Computed values

Compound, Case, Theory, Remark, Change in initial-state O 1s binding energy caused by the defect at one atom 2.7 Å from its centre [eV], Change in initial-state N 1s binding energy caused by the defect at one atom 2.7 Å from its centre [eV], Change in initial-state N 1s binding energy caused by the defect at one atom 2.8 Å from its centre [eV], Defect-induced initial-state O 1s binding-energy shift for one atom 2.8 Å from the defect center (lower-valued of 2 site types at that distance) [eV], "Defect-induced O 1s core-level binding energy shift (initial-state approximation, single atom at 2.8 Å from the defect centre, higher-valued of 2 groups there) [eV]", Change in initial-state O 1s binding energy caused by the defect at one atom 3.0 Å from its centre [eV]
amorphous Al2O3 film with TiN(001) top and bottom electrodes, "O vacancy (2.2 Å into the amorphous Al2O3 from the electrode's outer plane; nearest its centre are Al at 1.6 Å, Al at 1.9 Å and Al at 2.0 Å) in a stack", PBEsol on r²SCAN geometries, "atoms' shifts narrowly missed their lab check; one small model of the interface; the stack has a lower, rebuilt form", -0.12, 0.12, 0.11, -0.10, 0.04, 0.02